Simulation summary

## W2NaCs3O8 [P-3m1]
MGGAC results
remark: doubtful
average electron effective mass: 4.72 m₀

## Bi2Ba3O5Se [P4/mmm]
r²SCAN results
average electron effective mass: 0.23 m₀

## Mg4CdSSe4 [Imm2]
GGA-PBEsol results
average electron effective mass: 0.18 m₀

## PdBaTe [F-43m]
DFT-LDA results
average electron effective mass: 0.06 m₀